{"formula": "Pb2PtO6", "sg": "Pnnm", "xc": "r2SCAN", "G-modulus [GPa]": 47, "elastic modulus [GPa]": 123}
{"formula": "ZrCu2Sr2S5", "sg": "C2/m", "xc": "r2SCAN+rVV10", "G-modulus [GPa]": 37, "elastic modulus [GPa]": 93}
{"formula": "GaBiO3", "sg": "Pcca", "case": "temperature: 300", "xc": "Boltzmann equation in the hybrid HSE06", "mean phonon thermal conductivity at room temperature from Boltzmann transport with the HSE06 hybrid functional [W/m·K]": 2.90, "lattice thermal conductivity along the least conductive direction at room temperature (BTE, HSE06) [W/m·K]": 1.68, "anisotropy factor κ_lat(max)/κ_lat(min) at room temperature from the BTE with the HSE06 hybrid functional": 2.54, "avg. phonon linewidth/frequency (300 K, BTE, HSE06) [%]": 2.72, "ratio of coherences' conductivity κ_C to total lattice thermal conductivity at room temperature (Boltzmann equation, HSE06) [%]": 16.04}
{"formula": "α-strontium metagermanate", "case": "temperature: 300", "xc": "PBEsol", "κ_L in the highest-conductivity direction (BTE, PBEsol, 300 K) [W/m·K]": 2.39, "average κ_L at room temperature without isotope scattering (PBEsol, phonon BTE) [W/m·K]": 1.90, "PBEsol-BTE ratio of four-phonon to total scattering for heat-transporting modes at room temperature [%]": 9.0, "Λ_50 (PBEsol phonon BTE, 300 K) [nm]": 24.6, "PBEsol lattice thermal conductivity κ_a at room temperature from the Peierls–Boltzmann equation [W/m·K]": 1.68, "lattice thermal conductivity along the b axis at room temperature from the Boltzmann transport equation with PBEsol [W/m·K]": 1.63}